Calculated properties

compound, theory, remark, "Eb for penetration through the sheet, from the most stable site [eV]"
one Hf atom on free-standing monolayer 1H-MoS2 with Re in place of one Mo, RPBE on r2SCAN+rVV10 geometries, not checked against measurements; a lower state that displaces an atom of the sheet isn't counted, 2.51